{"compound": "Mo3Al intermetallic", "space_group": "Pm-3n", "system": "molybdenum-site nickel", "method": "r2SCAN", "remark": "not checked against measurements", "dissolution energy of Ni with elemental bulk Ni and Mo as reference states [eV]": 1.25}
{"compound": "niobium trialuminide (NbAl3)", "space_group": "I4/mmm", "system": "aluminum-site tin, the lowest of the inequivalent sites", "method": "r2SCAN", "remark": "not checked against measurements", "dissolution energy of Sn with elemental bulk Sn and Al as reference states [eV]": 0.83}
{"compound": "tantalum hemicarbide (Ta2C)", "space_group": "P-3m1", "system": "vanadium interstitial", "method": "optB86b-vdW on r²SCAN geometries", "remark": "not checked against measurements", "heat of solution of V from bulk vanadium [eV]": 5.38}
{"compound": "pentatitanium trisilicide (Ti5Si3)", "space_group": "P63/mcm", "system": "sulfur trapped by the titanium vacancy, the lowest of the inequivalent Ti sites, S next to 5 Ti, including the vacancy's formation, S taken from S2 gas, removed Ti referred to the pure element", "method": "r²SCAN+rVV10 on rescaled r²SCAN geometries", "remark": "not checked against measurements; a site further from the vacancy may bind it more", "solution energy without ZPE correction [eV]": -0.47, "solution energy E_sol with r²SCAN ZPE [eV]": -0.43}
{"compound": "palladium silicide (Pd2Si)", "space_group": "P-62m", "system": "silicon-site cadmium, the lowest of the inequivalent sites, rich limits set by the pure elements or spontaneous vacancies, ignoring other compounds", "method": "r2SCAN", "remark": "not checked against measurements", "solution energy of Cd under Pd-rich conditions, relative to bulk Cd [eV]": -1.11, "solution energy of Cd under Si-rich conditions, relative to bulk Cd [eV]": 0.97}
{"compound": "PtAl2", "space_group": "Fm-3m", "system": "Pd on Al's site, rich limits set by the pure elements or spontaneous vacancies, ignoring other compounds", "method": "optB86b-vdW on r²SCAN geometries", "remark": "not checked against measurements", "solution energy of Pd under Pt-rich conditions, relative to bulk Pd [eV]": -0.33, "solution energy of Pd under Al-rich conditions, relative to bulk Pd [eV]": 1.00}
{"compound": "interstitial Ni atom in amorphous SiOC with 9% C and no H", "system": "charge 0, mean over cells' lowest sites", "method": "r2SCAN", "remark": "not checked against measurements; the glass is a bond-switching model", "insertion energy relative to bulk Ni [eV]": 2.01, "solution energy with a gas-phase Ni atom as reference [eV]": -2.58}
{"compound": "vanadium mononitride (VN)", "space_group": "P-6m2", "system": "nitrogen-site bismuth, rich limits set by the pure elements or spontaneous vacancies, ignoring other compounds", "method": "r2SCAN", "remark": "not checked against measurements", "solution energy of Bi under V-rich conditions, relative to bulk Bi [eV]": 11.77, "solution energy of Bi under N-rich conditions, relative to bulk Bi [eV]": 14.48}
{"compound": "rhodium silicide (RhSi)", "space_group": "Pnma", "system": "rhodium-site niobium", "method": "PBEsol on r²SCAN geometries", "remark": "not checked against measurements; may not be converged with the cell's size", "dissolution energy of Nb with elemental bulk Nb and Rh as reference states [eV]": 1.98}
{"compound": "IrAl", "space_group": "Pm-3m", "system": "Nb on Ir's site", "method": "optB86b-vdW on r²SCAN geometries", "remark": "not checked against measurements", "dissolution energy of Nb with elemental bulk Nb and Ir as reference states [eV]": 2.08}
{"compound": "ruthenium monosilicide (RuSi)", "space_group": "Pm-3m", "system": "tantalum interstitial", "method": "PBEsol on r²SCAN geometries", "remark": "not checked against measurements; it pushes an atom of Si off its site", "heat of solution of Ta from bulk tantalum [eV]": 7.07}
{"compound": "an extra Mg atom in amorphous SiOₓ with x = 1.75", "system": "charge +1, Fermi level at mid-gap, mean over cells' lowest sites", "method": "PBEsol on r²SCAN geometries", "remark": "not checked against measurements; the glass is a bond-switching model", "insertion energy relative to bulk Mg [eV]": 1.39, "solution energy with a gas-phase Mg atom as reference [eV]": -0.32}
{"compound": "rhodium interstitial in amorphous Si4O5N2", "system": "charge +2, Fermi level at mid-gap, mean over cells' lowest sites", "method": "r2SCAN", "remark": "not checked against measurements; a learned potential made the glass", "insertion energy relative to bulk Rh [eV]": 5.17, "solution energy with a gas-phase Rh atom as reference [eV]": -0.23}
{"compound": "HfB2", "space_group": "P6/mmm", "system": "Pt on Hf's site", "method": "PBEsol on r²SCAN geometries", "remark": "not checked against measurements; may not be converged with the cell's size", "dissolution energy of Pt with elemental bulk Pt and Hf as reference states [eV]": 5.76}
{"compound": "TiB2", "space_group": "P6/mmm", "system": "Ir on Ti's site, rich limits set by the pure elements or spontaneous vacancies, ignoring other compounds", "method": "RPBE on r²SCAN geometries", "remark": "not checked against measurements; may not be converged with the cell's size", "solution energy of Ir under Ti-rich conditions, relative to bulk Ir [eV]": 4.90, "solution energy of Ir under B-rich conditions, relative to bulk Ir [eV]": 1.80}
{"compound": "non-crystalline TiSi2O6", "system": "one Xe atom, at one cell's lowest site, centred 2.59 Å from the nearest atom of the undisturbed glass, closest contact Xe to O 2.99 Å", "method": "r²SCAN on r²SCAN+rVV10 geometries", "remark": "not checked against measurements; a learned potential made the glass; bonds of the glass change; counted from a lower form of the glass", "dissolution energy (referenced to the free gas, negative if favorable) [eV]": 0.91}